Simulation summary

| formula | space group | theory | result |
|---|---|---|---|
| Ir6FeTi | P4/mmm, No. 123 | DFT-r2SCAN | E_f -0.4 eV per atom |
| Pt6HfSc5 | Immm, No. 71 | DFT-r2SCAN | L* 76; CIELAB red-green coordinate a* -4; CIELAB b* (+ yellow, − blue) 45; chroma (C*_ab) 45 |
| PdNiTe4 | P2/m, No. 10 | r2SCAN+rVV10 | magnitude of C_Q(Pd) 31.1 MHz; highest nuclear quadrupole resonance frequency of palladium 9.18 MHz |
| GaPd2CaGe | P4/nmm, No. 129 | DFT-r2SCAN | bare conduction-electron plasma energy E_p 5.61 eV; minimum unscreened plasma energy over polarizations 4.91 eV; lowest-energy plasmon 13.09 eV; localized surface plasmon resonance quality factor −ε_1/ε_2 at 633 nm 1.2; solar absorptance α_s (opaque) 28 %; luminous transmittance T_lum for a 10 nm thin film 44 % |
| TlCdSm | P63/mmc, No. 194 | DFT-r2SCAN | nearest-neighbour bond length d(Cd–Tl) 2.85 Å; nearest-neighbour bond length d(Sm–Cd) 3.40 Å |
| SnNiZr10Sb4 | I422, No. 97 | DFT-r2SCAN | zirconium 4d density of states at the Fermi energy per eV per zirconium atom 0.86; nickel 3d density of states at the Fermi energy per eV per nickel atom 0.79; tin 5s density of states at the Fermi energy per eV per tin atom 0.012; tin 5p density of states at the Fermi energy per eV per tin atom 0.18; antimony 5s density of states at the Fermi energy per eV per antimony atom 0.009; antimony 5p density of states at the Fermi energy per eV per antimony atom 0.078 |
| AuMo4Ta5 | P4/mmm, No. 123 | DFT-r2SCAN | Drude plasma frequency 4.48 eV; r.m.s. Fermi speed 3.78 ×10⁵ m/s; product of resistivity and mean free path 11.1 ×10⁻¹⁶ Ω m²; minimum plasma frequency 3.82 eV; ω_p,max 4.77 eV; resistivity scaling figure of merit ρλ for the best axis 9.42 ×10⁻¹⁶ Ω m² |
| Co6Ba4F19 | C2, No. 5 | r2SCAN+U | K/G 2.29; longitudinal acoustic velocity 4.56 km/s; S-wave velocity V_S 2.40 km/s; v_m 2.68 km/s; Debye temperature T_D 327 K; glass limit of κ_lat 0.88 W m⁻¹ K⁻¹ |
| Sr2Ti2O5 | C2/m | DFT-HSE06 | computed minimum direct band gap 0.23 eV |
| Zn2CuIr | I4/mmm, No. 139 | DFT-r2SCAN | ρλ along the worst axis 15.0 ×10⁻¹⁶ Ω m² |
| CuPt3Ca2 | P63/mmc, No. 194 | DFT-r2SCAN | calcium 3d density of states at the Fermi energy per eV per calcium atom 0.26; platinum 5d density of states at the Fermi energy per eV per platinum atom 0.34; copper 3d density of states at the Fermi energy per eV per copper atom 0.15 |
| Ti2O3F | Pnnm, No. 58 | r2SCAN+U shifted to the HSE06 gap | long-wavelength limit of the optical refractive index n_∞ 2.88; ε_∞ 8.27; n(589 nm) 3.21; birefringence Δn at long wavelengths 0.373; Δn(589 nm) 0.757; absorption threshold for vertical transitions at α = 1 μm⁻¹ 1.50 eV |
| Ti3ZrSb2As2 | P3m1, No. 156 | DFT-r2SCAN | E_f -0.9 eV per atom |
| BiGaCa2Sb | Pmmn, No. 59 | r2SCAN+rVV10 | magnetic moment per atom 0.0 Bohr magnetons per atom |
| CaInP | P4/nmm | r2SCAN+rVV10 | bare conduction-electron plasma energy E_p 3.53 eV; minimum unscreened plasma energy over polarizations 2.15 eV; lowest-energy plasmon 13.29 eV; solar absorptance α_s (opaque) 59 %; luminous transmittance T_lum for a 10 nm thin film 48 %; spectral extent of optical hyperbolicity 0.23 eV |
| SnBa2GeSe5 | Cmc21, No. 36 | r2SCAN+rVV10 | Drude plasma frequency 1.52 eV; r.m.s. Fermi speed 3.23 ×10⁵ m/s; product of resistivity and mean free path 75.7 ×10⁻¹⁶ Ω m²; minimum plasma frequency 1.21 eV; ω_p,max 1.97 eV; resistivity scaling figure of merit ρλ for the best axis 48.0 ×10⁻¹⁶ Ω m² |